First-principles data

PBEsol run on Ba2SnTiO6 (Fm-3m), -1% uniaxial strain along [001] finished: E_strain = 1.112 meV atom⁻¹, uniaxial stress (+ tensile, − compressive) = -2.534 GPa